Computed values

1. hexagonal BHSe in P6$_{3}$mc, hexagonal, temperature: 300, grain: 20: r2SCAN+rVV10 maximum directional lattice thermal conductivity at room temperature from the Boltzmann transport equation with r2SCAN 41.04 W m⁻¹ K⁻¹, mean κ$_{lat}$ at room temperature with no phonon–isotope scattering (r2SCAN phonon BTE) 34.25 W m⁻¹ K⁻¹, 4-phonon to total scattering rate ratio for heat-carrying modes (phonon BTE, r2SCAN, 300 K) 10.5 %, phonon mean free path at 50% cumulative lattice thermal conductivity at room temperature (BTE, r2SCAN) 62.9 nm, a-axis lattice thermal conductivity at room temperature (r2SCAN, phonon BTE) 41.04 W m⁻¹ K⁻¹, κ$_{lat}$,b (300 K, BTE, r2SCAN) 41.04 W m⁻¹ K⁻¹
2. monoclinic CuRhSe$_{4}$ in P2$_{1}$/c, monoclinic, spin-orbit: if heavy: linear response in r2SCAN total EPC strength 0.38
3. cubic ErCoSb in F$\bar{4}$3m, cubic: DFT-r2SCAN (remark: 4f moments left out) magnetic moment per atom 0.0 Bohr magnetons per atom
4. rhombohedral Cs$_{6}$MgTl$_{6}$Sn$_{6}$ in R$\bar{3}$, rhombohedral: DFT-r2SCAN ΔH$_{f}$ -0.3 eV per atom
5. TlNbO2Br2 in Amm2: r2SCAN+rVV10 magnetic moment per atom 0.0 Bohr magnetons per atom
6. tetragonal CaAu$_{2}$O$_{4}$ in I4$_{1}$/a, tetragonal: r2SCANh (remark: without LO-TO splitting) highest phonon wavenumber at q = 0 (without LO–TO splitting) 651 cm⁻¹
7. CuSbTe2 in P3m1, temperature: 300, bands: hse06, carriers: holes, doping: 19: strained cells' levels (r2SCAN, without spin-orbit coupling) hole deformation potential Ξ$_{h}$ 2.7 eV
8. wurtzite-derived BeCN$_{2}$: time-dependent r2SCAN TDDFT principal electron energy-loss peak position 30.5 eV
9. trigonal SrAgCuSiTe$_{4}$ in P3$_{1}$, trigonal: DFT-r2SCAN ΔH$_{f}$ -0.6 eV per atom
10. orthorhombic TaPtAl in Pnma, orthorhombic, NSP calculation: DFT-HSE06 V/N 16 Å³/atom
11. TlLaO3 in Pnma: G0W0@r2SCAN (with r2SCAN's spin-orbit coupling added) calculated G0W0+SOC direct band gap 2.04 eV, calculated difference between the direct and fundamental band gaps (G0W0+SOC) 0.00 eV
12. hexagonal AlNbO$_{3}$ in P$\bar{6}$m2, hexagonal: r2SCAN, quasi-harmonic to first order thermal expansion coefficient along the c axis at room temperature calculated with r2SCAN 9.8 10⁻⁶/K
13. orthorhombic Zr$_{2}$B$_{3}$ in Cmcm, orthorhombic, spin-orbit: if heavy: phonons alone in r2SCAN, at 300 K phonon contribution to the electrical resistivity at room temperature 20.30 uOhm cm, r2SCAN electron mean free path at room temperature, including any spin-orbit correction 8.9 nm
14. rhombohedral AlSi$_{2}$P in R3m, rhombohedral: DFT-HSE06 calculated energy gap 1.4 eV
15. UCoC2 in P4/nmm: DFT-r2SCAN largest atomic magnetic moment 1.01 μB, magnetisation μ$_{0M}$ 0.00 T, abs(P(E$_{F}$)) 0.00 %, energy of the lowest non-ferromagnetic order relative to the ferromagnetic state -39 meV per magnetic atom
16. tetragonal Ir$_{2}$Al$_{3}$ in I4/mmm, tetragonal: DFT-r2SCAN V/N 14 Å³/atom
17. cubic Mg$_{4}$P$_{6}$N$_{12}$Te in I$\bar{4}$3m, cubic: DFT-r2SCAN modulus of elasticity in shear 75 GPa, Young's modulus 193 GPa
18. Ge2OsTe2 in P21/c: r2SCAN+rVV10 mass density 8.85 g/cm³, decomposition energy ΔE$_{d}$ (compound minus competing phases) 171 meV/atom, E$_{coh}$ per atom 4.24 eV per atom
19. antifluorite Rh$_{2}$As, (100) surface: DFT-r2SCAN work function φ 4.8 eV
20. HfNb11In2Sb2 in Fmm2: DFT-r2SCAN magnetic moment per atom 0.0 Bohr magnetons per atom
21. cubic Ag$_{3}$TaSe$_{4}$ in P$\bar{4}$3m, cubic: r2SCAN+rVV10 modulus of elasticity in shear 9 GPa, Young's modulus 25 GPa
22. rhombohedral TaBe$_{3}$ in R$\bar{3}$m, rhombohedral: DFT-r2SCAN bulk elastic modulus 170 GPa
23. hexagonal ReOs$_{3}$ in P6$_{3}$/mmc, hexagonal, (10$\bar{1}$0) surface: DFT-r2SCAN work function φ 4.9 eV
24. monoclinic CdZnAs$_{4}$ in Pc, monoclinic: r2SCAN+rVV10 mass density 5.30 g/cm³, decomposition energy ΔE$_{d}$ (compound minus competing phases) 27 meV/atom, E$_{coh}$ per atom 2.68 eV per atom